compound	method	remark	result
gadolinium/InGaAs2(001) stack	r²SCAN with HSE06 band edges	this method failed a lab check: a barrier's change between two contacts on one III–V crystal; this method failed a lab check: a barrier's change between two nitrides or other such compounds on Si or Ge; 4f levels left out	n-type barrier height -0.278 eV; p-type barrier height 0.797 eV
gallium nitride/a-LaTaO4 interface	dielectric-dependent PBE0	a learned potential made the glass	calculated insulator band gap 5.80 eV
titanium dioxide (101) (I41/amd) on rhombohedral Sr3P2O8(01-12)	r²SCAN+rVV10 with HSE06 band edges	-	VBO (TiO2 − Sr3P2O8) -0.304 eV; CBO (TiO2 − Sr3P2O8) -4.25 eV
hexagonal palladium monotelluride (10-10)/monoclinic gallium oxide (100) stack	r²SCAN+rVV10	-	shortest distance across the interface 3.14 Å; potential step due to the interface dipole -0.354 eV
cubic rubidium oxide (111) on rhombohedral RbHoO2(0001)	r²SCAN+rVV10 with HSE06 band edges	4f levels left out	VBO (Rb2O − RbHoO2) 0.229 eV; CBO (Rb2O − RbHoO2) -2.09 eV
trigonal CaZn2As2(0001)/tetragonal strontium peroxide (001) stack	r²SCAN+rVV10	-	work of separation (WoS) 0.616 J/m²; shortest distance across the interface 2.16 Å; potential step due to the interface dipole 1.06 eV
orthorhombic copper diselenide (010)/rhombohedral alumina(01-12) stack	r²SCAN+rVV10	this method failed a lab check: work of separation	work of separation (WoS) 0.434 J/m²
orthorhombic InGaN2(010) [wurtzite (10-10)]/cubic thulium nitride (100) stack	r²SCAN+rVV10	-	work of separation (WoS) 1.44 J/m²; shortest distance across the interface 2.03 Å; potential step due to the interface dipole 1.39 eV